First-principles data

Compound; System; Functional; Remark; Result
CH₂CHCHC on Rh(100); -; r2SCAN+rVV10//rev-vdW-DF2; the same calculation in rev-vdW-DF2 missed its lab check; E_f (vs. CH₄(g), H₂(g)) 3.27 eV
CH₂CHCH(CH₂)O on Ir(100); -; r2SCAN+rVV10//rev-vdW-DF2; the same calculation in rev-vdW-DF2 missed its lab check; formation energy E_f with respect to gaseous CH₄, H₂O and H₂ 2.75 eV
C substituting for Si close to the interface between SiO₂ and 4H-SiC(11̄00); 0.3 Å into the 4H-SiC from interface 2, at a site bonded to 3 C + 1 O, Fermi level at the VBM of 4H-SiC, against graphite and Si; HISS; "one site in one model; includes a wider rearrangement of the stack; not checked against measurements"; E_form(q = +2) 3.83 eV
CH2 adsorbed on Mo(110) precovered with 1.1 PhMe per nm²; slab cell with a surface area of 1.75 nm²; optB88-vdW//rev-vdW-DF2; the same calculation in rev-vdW-DF2 missed its lab check on clean surfaces; E_f (vs. CH₄(g), H₂(g)) 0.28 eV
CH₂CH₂OH adsorbed on a Ru(0001) slab already carrying 3.1 Me-amd per nm²; 1.59 nm² cell, Me-amd: N,N'-dimethylacetamidinate; RPBE//rev-vdW-DF2; the same calculation in rev-vdW-DF2 missed its lab check on clean surfaces; formation energy E_f with respect to gaseous CH₄, H₂O and H₂ 4.38 eV
CH3CHC adsorbed on Al-terminated D023-ZrAl3(110); -; RPBE//rev-vdW-DF2; the same calculation in rev-vdW-DF2 missed its lab check; E_f (vs. CH₄(g), H₂(g)) 3.76 eV
NiCl on N(CH₃)₂-covered, Si-terminated NiSi₂(111) (N(CH₃)₂ coverage 3.5 nm⁻²); slab cell with a surface area of 1.15 nm²; rev-vdW-DF2; this method missed its lab check on clean surfaces; "formation energy referenced to solid Ni and gas-phase HCl and H₂ -1.30 eV; shift in adsorption energy vs. the clean surface (positive if weaker) 0.05 eV"
CNH adsorbed on Al-terminated NiAl(100); -; optB88-vdW//rev-vdW-DF2; the same calculation in rev-vdW-DF2 missed its lab check; formation energy E_f with respect to gaseous CH₄, NH₃ and H₂ 0.79 eV